First-principles data

Task: estimate the r2SCAN meta-GGA result for silicon carbide (SiC) (space group P3m1) (T/K = 600).
Answer: a-axis phonon thermal conductivity κ_ph 160 W/m·K, b-axis lattice thermal conductivity 160 W/m·K and κ_L,c 130 W/m·K

Q: What does r²SCAN+rVV10 give for Ga2MgTeSe3 (space group P1) (T/K = 600)?
A: The a-axis phonon thermal conductivity κ_ph is 2.5 W/m·K, the b-axis lattice thermal conductivity is 2.5 W/m·K and the κ_L,c is 3.4 W/m·K.

Q: What does r2SCAN meta-GGA give for U2CoS5 (space group C2/c) (T/K = 300)?
A: The phonon thermal conductivity is 1.1 W/m·K, the monoisotopic lattice thermal conductivity is 1.1 W/m·K, the κ_lat (grain size 100 nm) is 0.95 W/m·K, the thermal diffusivity due to phonons is 0.56 mm²/s, the C_V per unit volume is 1.94 MJ/(m³ K) and the anharmonic phonon line width in % of frequency (heat-capacity-weighted average) is 4.5.

Task: estimate the r2SCAN meta-GGA result for GaPd2Zr2Sb (space group I-42d) (T/K = 300).
Answer: a-axis phonon thermal conductivity κ_ph 12 W/m·K, b-axis lattice thermal conductivity 12 W/m·K and κ_L,c 11 W/m·K